- layered perovskite F4K2Ni, chromium substituting for nickel (Cr(Ni)), 1 in 4: DFT-r2SCAN total spin magnetic moment of the cell 1.915 μB, largest atomic spin magnetic moment 3.237 μB
- trigonal B2GaP3 in #156, silicon substituting for phosphorus (Si(P)) (next to 1 B), 1 in 12: DFT-PBEsol cell parameter a 3.357 Å, lattice parameter c 8.639 Å, average nearest-neighbor distance at the doped site 1.988 Å, relative change in mean atomic volume -0.600 %
- La2Si3N4O3 in P-421m: DFT-PBEsol formation enthalpy -2.2 eV per atom
- LaSbO4 in Cmc21: SevenNet-0 (machine-learned potential) volume per atom 14 Å3/atom
- hexagonal AsCa3Hg3P2 in #174: DFT-PBEsol volume per atom 22 Å3/atom
- CuPt-ordered GaAlAs2 in R3m, Si substituting for Ga, 1 in 7: DFT (LDA) (remark: doubtful: it includes the strain energy of another functional's geometry) substitution energy E_sub 1.5 eV
- monoclinic ordered Ge0.5Sn0.5O2 in #5: DFT-PBEsol mean bond length at the Sn site for 4-fold coordination 1.950 Å
- monoclinic ordered GeS0.5Te0.5 (0 1 0) in #8, 16.1 Å film: DFT-HSE06 IP 5.2 eV
- monoclinic ordered Ge0.8Si0.2 in #12: DFT-PBEsol formation enthalpy 0.0 eV per atom
- BaSrTi2O6 in Fm-3m: PBEsol+U (remark: doubtful: the cell and its end members may not have kept one structure) mixing energy relative to SrTiO3 and BaTiO3 in the I4/mcm structure 8.660 meV/atom
- orthorhombic O2Si (1 1 0) in #20, 12.9 Å film: DFT-r2SCAN E_vac − E_CBM 4.2 eV [measured: O2Si (phase not stated): electron affinity 0.9 eV]
- hexagonal ordered W0.5Mo0.5S2 in #187, neutral sulfur vacancy defect (Vac(S)) (next to 3 Mo), under +2.25% of biaxial strain in the (0001) plane, 24-atom cell, from the pure elements: optB88-vdW formation enthalpy 3.5 eV